Computed values

- orthorhombic GaO (space group #71), (0 1 0) face, 9.9 Å slab: PBEsol+D3 ionization potential 5.31 eV
- orthorhombic Zr2Ru3PdSi3 (space group #38), neutral zirconium-site vacancy, 36-atom simulation cell, with respect to the elemental phases: PET-OMat-S (machine-learned potential) defect formation energy 3.50 eV
- Ni8Cu3 (space group C2/m), (100) surface, 11.3 Å film: HSE06 (remark: doubtful) electron work function 4.20 eV
- Mg3PdIn (space group C2/m): PBEsol DOS within ~0.2 eV of EF 0.289 states/eV per atom
- TaMo2S6, neutral molybdenum-site vacancy (site 1 of 2) in a sheet, 27-atom host supercell: LDA electron work function 6.07 eV
- triclinic NbSe2Cl2 (space group #2), molybdenum-on-niobium substitution, 1 out of 6: HSE06+D3(BJ) calculated widest band gap in the vicinity of the Fermi level 1.887 eV, calculated HOMO-LUMO gap 1.887 eV, net spin magnetic moment per cell 1 μB, largest single-site spin moment (m_max) 0.996 μB
- orthorhombic Ag2SiS3 (space group #36), (1 0 0) face, 17.1 Å slab: HSE12s ionization potential 6.44 eV
- tetragonal Fe4Al3Si (space group #123), germanium-on-aluminum substitution (14-fold site), 1 out of 12: optB86b-vdW (remark: doubtful: it includes the strain energy of another functional's geometry) substitution energy 0.35 eV
- monoclinic LaAuS2 (space group #12), (0 1 0) face, 9.2 Å slab: r²SCAN mean NN distance 2.419 Å, vertical distance between the film's topmost and bottommost nuclei 7.047 Å, minimum nearest-neighbour distance 2.283 Å
- tetragonal Zr5NbCN5 (space group #123), antimony-on-niobium substitution, 1 out of 4: HSE06 DOS within ~0.4 eV of EF 0.221 states/eV per atom
- trigonal CdAt2 (space group #164): HSE06+D3 cell length a 4.369 Å, lattice parameter c 7.173 Å, crystallographic density Dx 7.455 g/cm³, mean NN distance 3.085 Å, mean spacing of neighbouring layers 7.173 Å
- trigonal Li2TeF6 (space group #162), (11-20) face, 10.1 Å slab: HSE06 ionization potential 8.63 eV
- rhombohedral Zr3Mo3N4 (space group #155), hafnium-on-zirconium substitution, 1 out of 12: r²SCAN-L DOS within ~0.4 eV of EF 0.506 states/eV per atom
- ScIn4N5, thin film exposing the (100) face, ~7 Å slab cut parallel to the {310} planes of the cubic parent structure: r²SCAN ionization potential 4.42 eV
- tetragonal Ga5As4Sb (space group #82), (1 0 0) face, 9.1 Å slab: sX-LDA ionization potential 4.95 eV
- L12 Ni3Fe (space group Pm-3m), Al substituting for Fe, 1 in 8: r²SCAN cell length a 3.515 Å, doped-site bond distance d_avg, averaged over the 12 nearest neighbours 2.503 Å, relative change in volume per atom 0.105 %
- cubic AmP (space group #225), (1 1 0) face, 8.0 Å slab: r²SCAN DOS within ~0.2 eV of EF 1.299 states/eV per atom, spin polarization ratio near the Fermi energy 99.64 %, largest single-site spin moment (m_max) 6.439 μB
- Ti5In (space group Amm2): SevenNet-l3i5 (machine-learned potential) modulus of rigidity (Hill average) 19.99 GPa, isotropic Young's modulus in the Voigt–Reuss–Hill (VRH) scheme 56.46 GPa, polycrystalline Poisson's ratio ν (Hill average) 0.413, longitudinal wave velocity of the polycrystalline aggregate 4.986 km/s, transverse acoustic velocity vT in polycrystalline form 1.923 km/s, θD^el 247.1 K
- NaAgTeI6 (space group R3): rVV10 harmonic mean of the directional hole effective masses 0.990 m_0, modulus of rigidity (Hill average) 7.56 GPa, isotropic Young's modulus in the Voigt–Reuss–Hill (VRH) scheme 19.90 GPa, maximum phonon frequency at Γ (simulation cell) 155.6 cm-1, alloy formation enthalpy from the R-3 parent compounds Ag2TeI6 and Na2TeI6 2.422 meV per atom, polycrystalline Poisson's ratio ν (Hill average) 0.316
- monoclinic NbP2 (space group #12), (0 1 0) face, 8.1 Å slab: PBEsol specific surface energy 2.06 J m⁻²
- trigonal Mg2In7 (space group #162): r²SCAN atomic volume 25.0 Å³/atom
- tetragonal MgV2Rh3 (space group #123), (1 1 0) face, 8.0 Å slab: r²SCAN mean NN distance 2.512 Å, vertical distance between the film's topmost and bottommost nuclei 6.810 Å, minimum nearest-neighbour distance 2.425 Å
- tetragonal Cu2PSe4 (space group #121), tellurium-on-selenium substitution, 1 out of 20: PBEsol DOS within ~0.4 eV of EF 0.578 states/eV per atom
- Zr3AlC2 MAX phase (space group P63/mmc), Ru substituting for Al, 1 in 6: PBEsol DOS within ~0.4 eV of EF 0.373 states/eV per atom